Task: estimate the r²SCAN result for NiMo in Pmma (at the lattice parameters of MoPt) (remark: without LO-TO splitting).
Answer: highest phonon wavenumber at q = 0 (without LO–TO splitting) 154 cm^-1

Task: estimate the r²SCAN+D3(BJ) result for SiGe5P6 in Cm (remark: without LO-TO splitting).
Answer: highest phonon wavenumber at q = 0 (without LO–TO splitting) 481 cm^-1

Q: What does BEEF-vdW give for Cu2W in I4/mmm?
A: The electronic DOS in a window of about ±0.2 eV centered on the Fermi energy is 0.574 states/eV per atom and the mean carrier speed at the Fermi energy is 5.172 10⁵ m/s.

Q: What does LDA give for GaCdSc in P-6m2?
A: The cell volume per atom is 18 A^3/atom.